DFT results

## Zn diffusion along the Σ5 (210)[001] symmetric tilt grain boundary in fcc Al
RPBE results
remark: the same calculation in r2SCAN missed its lab check
segregation energy from the energetically most favorable site in bulk aluminum (negative if exothermic): -0.15 eV